[r2SCAN+D3(BJ)] CCl2LuSc (P2/m): average distance d_avg from Lu to the 6 nearest atoms = 2.527 Å, average distance d_avg from Sc to the 6 nearest atoms = 2.492 Å